{"formula": "Nb3Mo2", "sg": "I4/mmm, no. 139", "xc": "HSE06", "bulk modulus [GPa]": 221}
{"formula": "Ga2BiSb", "sg": "P-4m2", "xc": "PET-OMAD-S (machine-learned potential)", "bulk modulus [GPa]": 43}